DFT results

AgCo2Y3 (#123) | r2SCAN meta-GGA | bulk modulus K 73 GPa
Ga5Mn6 (#194) | r2SCAN meta-GGA | bulk modulus K 83 GPa
gaudefroyite (Ca4Mn3O15B3C) | r2SCAN+U | bulk modulus K 114 GPa
CuPt2La (#166) | r2SCAN meta-GGA | bulk modulus K 150 GPa
CoCaTeO6 (#9) | r2SCAN+U | bulk modulus K 118 GPa
1T-SiTe2 (P-3m1) | r2SCAN+rVV10 | bulk modulus K 33 GPa
α-W2HoKO8 | r2SCAN meta-GGA | bulk modulus K 106 GPa
Fe4ScSi2 (#58) | r2SCAN meta-GGA | bulk modulus K 139 GPa